{"compound": "amorphous ternary oxide containing indium and zinc in a mole ratio of 5 to 1", "system": "O atom (bonded to 3 In and 1 Zn; to 4 In without the defect; 3.13 Å from the defect) at an O vacancy holding two H (charge 0; as two H on metals; the missing O was bonded to 3 In; nearest metals In at 1.8 Å, In at 2.2 Å, In at 2.3 Å, In at 3.1 Å and In at 3.3 Å)", "method": "r²SCAN", "remark": "not checked against measurements; a learned potential made the glass; includes a lasting rearrangement of the glass; with the core hole its sign may differ", "initial-state O 1s binding energy relative to the average for oxygen in the defect-free film [eV]": 0.24, "initial-state contribution to the O 1s binding energy shift, referenced to the same atom with no defect present [eV]": -0.05}
{"compound": "amorphous In-Ga oxide (In:Ga = 1:5)", "system": "O atom (bonded to 1 In and 3 Ga; 2.37 Å from the defect) at interstitial H (charge -1; as H on metal; nearest metals Ga at 1.7 Å, In at 1.8 Å, Ga at 2.3 Å, In at 2.8 Å and Ga at 3.6 Å)", "method": "r²SCAN", "remark": "not checked against measurements; a learned potential made the glass; usually not the lowest form at this charge; without the cell's charged background, about 0.2 eV higher per unit of positive charge; with the core hole its sign may differ", "initial-state O 1s binding energy relative to the average for oxygen in the defect-free film [eV]": 0.62, "initial-state contribution to the O 1s binding energy shift, referenced to the same atom with no defect present [eV]": -0.18}
{"compound": "amorphous InGaZnO_x (In/Ga/Zn molar ratio 2/1/3)", "system": "O atom (of a hydroxyl; neighbours Zn at 1.99 Å (which has 4 O), Zn at 2.02 Å (4 O), Zn at 2.02 Å (3 O); H at 1.001 Å; 1.0 Å from the defect) at interstitial H (charge -1; as a hydroxyl; nearest metals Zn at 2.1 Å, Zn at 2.3 Å, Zn at 2.4 Å, In at 2.5 Å and In at 2.7 Å)", "method": "r²SCAN", "remark": "not checked against measurements; a learned potential made the glass; the structure isn't a minimum in HSE06; metals trap two of the electrons, and in HSE06 such forms are almost never as stable as charge +1; includes a lasting rearrangement of the glass; without the cell's charged background, about 0.2 eV higher per unit of positive charge; with the core hole its sign may differ", "initial-state O 1s binding energy relative to the average for oxygen in the defect-free film [eV]": 0.48, "initial-state contribution to the O 1s binding energy shift, referenced to the same atom with no defect present [eV]": 0.99}
{"compound": "amorphous ternary oxide containing indium and zinc in a mole ratio of 1 to 1", "system": "O atom (bonded to 2 In and 1 Zn; 3.17 Å from the defect) at interstitial H (charge +1; as a hydroxyl; nearest metals In at 2.6 Å, In at 2.7 Å, In at 2.8 Å, Zn at 3.0 Å and In at 3.1 Å)", "method": "r²SCAN", "remark": "not checked against measurements; a learned potential made the glass; without the cell's charged background, about 0.2 eV higher per unit of positive charge; with the core hole its sign may differ", "initial-state O 1s binding energy relative to the average for oxygen in the defect-free film [eV]": -0.14, "initial-state contribution to the O 1s binding energy shift, referenced to the same atom with no defect present [eV]": 0.01}
{"compound": "amorphous InGaZnO4 of low density (4.75 g/cm³)", "system": "O atom (bonded to 1 In and 3 Zn; 3.64 Å from the defect) at interstitial H (charge +1; as a hydroxyl; nearest metals Ga at 2.4 Å, Zn at 2.6 Å, In at 2.7 Å, Ga at 3.2 Å and Zn at 3.3 Å)", "method": "r²SCAN", "remark": "not checked against measurements; a learned potential made the glass; includes a lasting rearrangement of the glass; without the cell's charged background, about 0.2 eV higher per unit of positive charge; with the core hole its sign may differ", "initial-state O 1s binding energy relative to the average for oxygen in the defect-free film [eV]": 0.61, "initial-state contribution to the O 1s binding energy shift, referenced to the same atom with no defect present [eV]": -0.15}
{"compound": "amorphous ternary oxide containing indium and zinc in a mole ratio of 1 to 2", "system": "O atom (bonded to 1 In and 3 Zn; 3.00 Å from the defect) at an O vacancy (charge +2; the missing O was bonded to 2 In and 2 Zn; nearest metals Zn at 2.2 Å, Zn at 2.7 Å, In at 2.8 Å, In at 3.0 Å and Zn at 3.1 Å)", "method": "r²SCAN", "remark": "not checked against measurements; a learned potential made the glass; without the cell's charged background, about 0.2 eV higher per unit of positive charge; with the core hole its sign may differ", "initial-state O 1s binding energy relative to the average for oxygen in the defect-free film [eV]": 0.15, "initial-state contribution to the O 1s binding energy shift, referenced to the same atom with no defect present [eV]": 0.32}
{"compound": "amorphous In-Zn oxide (In:Zn = 1:3)", "system": "O atom (neighbours Zn at 1.88 Å (which has 4 O), Zn at 1.95 Å (4 O), Zn at 1.96 Å (4 O)), defect-free, quenched sample 5", "method": "r²SCAN", "remark": "not checked against measurements; a learned potential made the glass", "initial-state O 1s binding energy relative to the average for oxygen in the defect-free film [eV]": -0.25}
{"compound": "amorphous ternary oxide containing gallium and zinc in a mole ratio of 1 to 1", "system": "O atom (bonded to 1 Ga and 3 Zn; to 1 Ga and 2 Zn without the defect; 3.79 Å from the defect) at an O vacancy (charge 0; the missing O was bonded to 2 Ga and 1 Zn; nearest metals Ga at 1.7 Å, Zn at 1.9 Å, Ga at 2.9 Å, Ga at 3.0 Å and Ga at 3.6 Å)", "method": "r²SCAN", "remark": "not checked against measurements; a learned potential made the glass; includes a lasting rearrangement of the glass; with the core hole its sign may differ", "initial-state O 1s binding energy relative to the average for oxygen in the defect-free film [eV]": 0.34, "initial-state contribution to the O 1s binding energy shift, referenced to the same atom with no defect present [eV]": 0.41}
{"compound": "amorphous In-Ga-Zn oxide (In:Ga:Zn = 2:3:1)", "system": "O atom (bonded to 2 In and 2 Ga; 3.56 Å from the defect) at interstitial H (charge -1; as H on metal; nearest metals Ga at 1.7 Å, In at 1.9 Å, Ga at 2.8 Å, Ga at 3.0 Å and Ga at 3.0 Å)", "method": "r²SCAN", "remark": "not checked against measurements; a learned potential made the glass; usually not the lowest form at this charge; without the cell's charged background, about 0.2 eV higher per unit of positive charge; with the core hole its sign may differ", "initial-state O 1s binding energy relative to the average for oxygen in the defect-free film [eV]": -0.41, "initial-state contribution to the O 1s binding energy shift, referenced to the same atom with no defect present [eV]": 0.05}
{"compound": "amorphous ternary oxide containing indium and zinc in a mole ratio of 2 to 1", "system": "O atom (bonded to 3 In and 1 Zn; 3.00 Å from the defect) at interstitial H (charge +1; as a hydroxyl; nearest metals Zn at 2.4 Å, In at 2.6 Å, In at 2.8 Å, In at 2.8 Å and In at 3.4 Å)", "method": "r²SCAN", "remark": "not checked against measurements; a learned potential made the glass; includes a lasting rearrangement of the glass; without the cell's charged background, about 0.2 eV higher per unit of positive charge; with the core hole its sign may differ", "initial-state O 1s binding energy relative to the average for oxygen in the defect-free film [eV]": 0.56, "initial-state contribution to the O 1s binding energy shift, referenced to the same atom with no defect present [eV]": 0.09}
{"compound": "amorphous In2O3", "system": "O atom (bonded to 4 In; 2.82 Å from the defect) at an O vacancy with one H 2.8 Å away (charge -1; as H on metal; the missing O was bonded to 4 In; the metals nearest to the vacant site are In at 1.8 Å, In at 2.1 Å, In at 2.1 Å, In at 2.6 Å and In at 3.7 Å)", "method": "r²SCAN", "remark": "not checked against measurements; a learned potential made the glass; it may ionize in a larger cell; metals trap two of the electrons, and in HSE06 such forms are almost never as stable as charge +1; without the cell's charged background, about 0.2 eV higher per unit of positive charge; with the core hole its sign may differ", "initial-state O 1s binding energy relative to the average for oxygen in the defect-free film [eV]": -0.22, "initial-state contribution to the O 1s binding energy shift, referenced to the same atom with no defect present [eV]": -0.04}
{"compound": "amorphous In-Ga-Zn oxide (In:Ga:Zn = 1:4:1)", "system": "O atom (bonded to 1 In, 1 Ga and 1 Zn; 2.91 Å from the defect) at an O vacancy holding one H (charge -1; as H on metal; the missing O was bonded to 3 Ga; nearest metals Ga at 1.7 Å, Ga at 1.7 Å, Ga at 1.7 Å, Ga at 3.5 Å and Ga at 3.7 Å)", "method": "r²SCAN", "remark": "not checked against measurements; a learned potential made the glass; metals trap two of the electrons, and in HSE06 such forms are almost never as stable as charge +1; without the cell's charged background, about 0.2 eV higher per unit of positive charge; with the core hole its sign may differ", "initial-state O 1s binding energy relative to the average for oxygen in the defect-free film [eV]": -1.15, "initial-state contribution to the O 1s binding energy shift, referenced to the same atom with no defect present [eV]": -0.05}
{"compound": "amorphous InGaZnO_x (In/Ga/Zn molar ratio 5/1/6)", "system": "O atom (bonded to 1 In and 2 Ga; 2.87 Å from the defect) at an O vacancy holding one H (charge +1; as H on metal; the missing O was bonded to 2 In and 2 Zn; nearest metals Zn at 2.0 Å, In at 2.1 Å, In at 2.1 Å, Ga at 3.7 Å and Ga at 3.7 Å)", "method": "r²SCAN", "remark": "not checked against measurements; a learned potential made the glass; includes a lasting rearrangement of the glass; without the cell's charged background, about 0.2 eV higher per unit of positive charge; with the core hole its sign may differ", "initial-state O 1s binding energy relative to the average for oxygen in the defect-free film [eV]": 0.94, "initial-state contribution to the O 1s binding energy shift, referenced to the same atom with no defect present [eV]": 0.06}
{"compound": "amorphous ternary oxide containing gallium and zinc in a mole ratio of 2 to 1", "system": "O atom (bonded to 2 Ga and 1 Zn; 2.80 Å from the defect) at an O vacancy holding one H (charge +1; as H on metal; the missing O was bonded to 2 Ga and 1 Zn; nearest metals Ga at 2.1 Å, Zn at 2.4 Å, Ga at 2.5 Å, Ga at 2.6 Å and Zn at 3.2 Å)", "method": "r²SCAN", "remark": "not checked against measurements; a learned potential made the glass; without the cell's charged background, about 0.2 eV higher per unit of positive charge; with the core hole its sign may differ", "initial-state O 1s binding energy relative to the average for oxygen in the defect-free film [eV]": 0.12, "initial-state contribution to the O 1s binding energy shift, referenced to the same atom with no defect present [eV]": 0.15}
{"compound": "amorphous ternary oxide containing indium and gallium in a mole ratio of 3 to 1", "system": "O atom (bonded to 3 In and 1 Ga; 3.22 Å from the defect) at interstitial H (charge -1; as a hydroxyl; nearest metals Ga at 2.3 Å, In at 2.4 Å, Ga at 2.6 Å, In at 2.6 Å and In at 3.4 Å)", "method": "r²SCAN", "remark": "not checked against measurements; a learned potential made the glass; it may ionize in a larger cell; metals trap two of the electrons, and in HSE06 such forms are almost never as stable as charge +1; without the cell's charged background, about 0.2 eV higher per unit of positive charge; with the core hole its sign may differ", "initial-state O 1s binding energy relative to the average for oxygen in the defect-free film [eV]": 0.60, "initial-state contribution to the O 1s binding energy shift, referenced to the same atom with no defect present [eV]": 0.57}
{"compound": "amorphous InGaZnO_x (In/Ga/Zn molar ratio 3/1/1)", "system": "O atom (bonded to 2 In, 1 Ga and 1 Zn; 3.17 Å from the defect) at interstitial H (charge -1; as H on metal; nearest metals Zn at 1.6 Å, In at 2.0 Å, In at 2.7 Å, Ga at 3.1 Å and In at 3.4 Å)", "method": "r²SCAN", "remark": "not checked against measurements; a learned potential made the glass; usually not the lowest form at this charge; without the cell's charged background, about 0.2 eV higher per unit of positive charge; with the core hole its sign may differ", "initial-state O 1s binding energy relative to the average for oxygen in the defect-free film [eV]": -0.14, "initial-state contribution to the O 1s binding energy shift, referenced to the same atom with no defect present [eV]": -0.06}
{"compound": "amorphous ternary oxide containing indium and gallium in a mole ratio of 2 to 1", "system": "O atom (bonded to 1 In and 2 Ga; 3.16 Å from the defect) at an O vacancy (charge +2; the missing O was bonded to 2 In and 1 Ga; nearest metals Ga at 2.1 Å, In at 2.3 Å, In at 2.4 Å, In at 3.4 Å and In at 3.6 Å)", "method": "r²SCAN", "remark": "not checked against measurements; a learned potential made the glass; without the cell's charged background, about 0.2 eV higher per unit of positive charge; with the core hole its sign may differ", "initial-state O 1s binding energy relative to the average for oxygen in the defect-free film [eV]": 0.53, "initial-state contribution to the O 1s binding energy shift, referenced to the same atom with no defect present [eV]": 0.10}
{"compound": "amorphous InGaZnO_x (In/Ga/Zn molar ratio 3/2/1)", "system": "O atom (bonded to 4 In; 2.39 Å from the defect) at an O vacancy (charge +2; the missing O was bonded to 3 In; nearest metals In at 2.0 Å, In at 2.3 Å, In at 2.4 Å, Ga at 3.1 Å and Ga at 3.4 Å)", "method": "r²SCAN", "remark": "not checked against measurements; a learned potential made the glass; without the cell's charged background, about 0.2 eV higher per unit of positive charge; with the core hole its sign may differ", "initial-state O 1s binding energy relative to the average for oxygen in the defect-free film [eV]": 0.51, "initial-state contribution to the O 1s binding energy shift, referenced to the same atom with no defect present [eV]": 0.36}
{"compound": "amorphous ternary oxide containing indium and gallium in a mole ratio of 1 to 1", "system": "O atom (bonded to 3 In and 1 Ga; 3.37 Å from the defect) at interstitial H (charge +1; as a hydroxyl; nearest metals In at 2.5 Å, Ga at 2.7 Å, In at 2.7 Å, In at 2.8 Å and Ga at 2.9 Å)", "method": "r²SCAN", "remark": "not checked against measurements; a learned potential made the glass; without the cell's charged background, about 0.2 eV higher per unit of positive charge; with the core hole its sign may differ", "initial-state O 1s binding energy relative to the average for oxygen in the defect-free film [eV]": -0.07, "initial-state contribution to the O 1s binding energy shift, referenced to the same atom with no defect present [eV]": 0.05}
{"compound": "amorphous Ga-Zn oxide (Ga:Zn = 1:2)", "system": "O atom (bonded to 4 Zn; 2.66 Å from the defect) at interstitial H (charge -1; as H on metal; nearest metals Zn at 1.7 Å, Zn at 1.8 Å, Zn at 1.9 Å, Zn at 2.6 Å and Zn at 3.3 Å)", "method": "r²SCAN", "remark": "not checked against measurements; a learned potential made the glass; usually not the lowest form at this charge; without the cell's charged background, about 0.2 eV higher per unit of positive charge; with the core hole its sign may differ", "initial-state O 1s binding energy relative to the average for oxygen in the defect-free film [eV]": 0.21, "initial-state contribution to the O 1s binding energy shift, referenced to the same atom with no defect present [eV]": -0.23}
{"compound": "amorphous Ga2O3 (a-Ga2O3)", "system": "O atom (bonded to 3 Ga; 3.01 Å from the defect) at interstitial H (charge -1; as H on metal; nearest metals Ga at 1.6 Å, Ga at 2.8 Å, Ga at 2.9 Å, Ga at 3.0 Å and Ga at 3.2 Å)", "method": "r²SCAN", "remark": "not checked against measurements; a learned potential made the glass; usually not the lowest form at this charge; without the cell's charged background, about 0.2 eV higher per unit of positive charge; with the core hole its sign may differ", "initial-state O 1s binding energy relative to the average for oxygen in the defect-free film [eV]": 0.27, "initial-state contribution to the O 1s binding energy shift, referenced to the same atom with no defect present [eV]": -0.11}
{"compound": "amorphous Ga-Zn oxide (Ga:Zn = 5:1)", "system": "O atom (bonded to 2 Ga and 1 Zn; to 3 Ga and 1 Zn without the defect; 2.73 Å from the defect) at interstitial H (charge -1; as H on metal; nearest metals Ga at 1.6 Å, Ga at 1.6 Å, Ga at 2.9 Å, Ga at 3.0 Å and Ga at 3.3 Å)", "method": "r²SCAN", "remark": "not checked against measurements; a learned potential made the glass; usually not the lowest form at this charge; without the cell's charged background, about 0.2 eV higher per unit of positive charge; with the core hole its sign may differ", "initial-state O 1s binding energy relative to the average for oxygen in the defect-free film [eV]": -0.17, "initial-state contribution to the O 1s binding energy shift, referenced to the same atom with no defect present [eV]": -0.01}
{"compound": "amorphous In-Ga-Zn oxide (In:Ga:Zn = 1:3:6)", "system": "O atom (of a hydroxyl; neighbours Zn at 1.98 Å (which has 4 O), Zn at 2.05 Å (4 O), Zn at 2.08 Å (4 O); H at 0.997 Å; 1.0 Å from the defect) at interstitial H (charge +1; as a hydroxyl; nearest metals Zn at 2.4 Å, Zn at 2.4 Å, Zn at 2.5 Å, Ga at 2.6 Å and Zn at 2.6 Å)", "method": "r²SCAN", "remark": "not checked against measurements; a learned potential made the glass; without the cell's charged background, about 0.2 eV higher per unit of positive charge; with the core hole its sign may differ", "initial-state O 1s binding energy relative to the average for oxygen in the defect-free film [eV]": 0.68, "initial-state contribution to the O 1s binding energy shift, referenced to the same atom with no defect present [eV]": 0.55}
{"compound": "amorphous ternary oxide containing indium and gallium in a mole ratio of 1 to 2", "system": "O atom (bonded to 1 In and 2 Ga; 1.69 Å from the defect) at interstitial H (charge +1; as a hydroxyl; nearest metals Ga at 2.3 Å, In at 2.6 Å, In at 2.6 Å, Ga at 2.7 Å and Ga at 2.7 Å)", "method": "r²SCAN", "remark": "not checked against measurements; a learned potential made the glass; without the cell's charged background, about 0.2 eV higher per unit of positive charge; with the core hole its sign may differ", "initial-state O 1s binding energy relative to the average for oxygen in the defect-free film [eV]": 0.27, "initial-state contribution to the O 1s binding energy shift, referenced to the same atom with no defect present [eV]": 0.26}